Computed values

Q: What does BEEF-vdW + harmonic transition-state theory on rescaled rev-vdW-DF2 geometries and vibrations give for oxygen outdiffusion at the copper (110) surface (1.8 at./nm² of O, subsurface-to-surface migration between the most stable sites, starting depth up to 2.15 Å)?
A: The log10 of the rate constant in s⁻¹ (200 °C) is 9.3, the log10 of the rate constant in s⁻¹ (300 °C) is 9.9 and the log10 of the rate constant in s⁻¹ (400 °C) is 10.4.